Calculations on trigonal PbTiCSn (P3m1) (pressurized to 4 GPa) with rev-vdW-DF2 yield a lattice parameter a of 3.370 Å, a cell length c of 24.77 Å, a ρ_calc of 7.887 g/cm3, an average nearest-neighbor distance of 2.327 Å, a d_min(Pb–first shell) of 2.801 Å and a longest Pb bond length in the first coordination shell of 3.512 Å.